DFT results

Ni2InSn2, slab cut parallel to the (100) plane, about 9 Å thick ({100} on the underlying tetragonal axes), with Sb for the outermost Sn
functional: HISS+SOC
WF: 4.56 eV

FePt2Ni in I-4m2, (100) surface plane, 9.3 Å film
functional: r2SCAN+rVV10
WF: 4.99 eV